{"formula": "orthorhombic Nb2Sn3", "sg": "Cmce, orthorhombic", "xc": "DFT-PBEsol", "bulk modulus [GPa]": 124}